Simulation summary

NaScF4 (R-3m) was studied in SevenNet-0 (machine-learned potential), where its c44 equals 33.43 GPa, its Poisson's ratio (Voigt–Reuss–Hill average) equals 0.300, its polycrystalline longitudinal sound velocity equals 5.593 km/s, its polycrystalline transverse sound velocity equals 2.988 km/s and its ΘD (elastic) equals 425.9 K.
Within PET-OMat-S (machine-learned potential), BiLiCs2Cl6 (P4/mmm) is found to have a c44 of 5.58 GPa.
TaNbC (P3m1) was studied in PET-OMAD-S (machine-learned potential), where its c44 equals 67.51 GPa, its Poisson's ratio (Voigt–Reuss–Hill average) equals 0.310, its polycrystalline longitudinal sound velocity equals 5.351 km/s, its polycrystalline transverse sound velocity equals 2.808 km/s and its ΘD (elastic) equals 390.7 K.
Within MACE-MPA-0 (machine-learned potential), ordered Mg0.25Cd0.75O (P3m1) is found to have a c44 of 19.75 GPa.
ZnLaSbO (P4/nmm) was studied in GGA-PBE, where its c44 equals 9.70 GPa, its Poisson's ratio (Voigt–Reuss–Hill average) equals 0.341, its polycrystalline longitudinal sound velocity equals 3.656 km/s, its polycrystalline transverse sound velocity equals 1.796 km/s and its ΘD (elastic) equals 215.1 K.
Within PET-MAD-S 1.6 (machine-learned potential), MgGeN2 (P3m1) is found to have a c44 of 66.20 GPa.
Ga2NiLi (Fm-3m) was studied in r²SCAN, where its c44 equals 95.38 GPa, its Poisson's ratio (Voigt–Reuss–Hill average) equals 0.285, its polycrystalline longitudinal sound velocity equals 5.217 km/s, its polycrystalline transverse sound velocity equals 2.862 km/s and its ΘD (elastic) equals 409.3 K.
Within GGA-PBE, Al2Cu (I4/mmm) is found to have a c44 of -2.29 GPa.
In2SeS (R3m) was studied in SevenNet-l3i5+D3(BJ) (machine-learned potential), where its c44 equals 6.57 GPa.
Within SevenNet-l3i5 (machine-learned potential), ScGaAl2O6 (R3) is found to have a c44 of 85.11 GPa, a Poisson's ratio (Voigt–Reuss–Hill average) of 0.294, a polycrystalline longitudinal sound velocity of 8.546 km/s, a polycrystalline transverse sound velocity of 4.614 km/s and a ΘD (elastic) of 715.5 K.
ordered Zr0.4Hf0.6N (R-3m) was studied in PET-OMat-S (machine-learned potential), where its c44 equals 163.5 GPa, its Poisson's ratio (Voigt–Reuss–Hill average) equals 0.270, its polycrystalline longitudinal sound velocity equals 6.194 km/s, its polycrystalline transverse sound velocity equals 3.476 km/s and its ΘD (elastic) equals 505.2 K.
Within revPBE+D3(BJ), ZnGeN2 (P3m1) is found to have a c44 of 47.05 GPa, a Poisson's ratio (Voigt–Reuss–Hill average) of 0.303, a polycrystalline longitudinal sound velocity of 6.202 km/s, a polycrystalline transverse sound velocity of 3.295 km/s and a ΘD (elastic) of 482.0 K.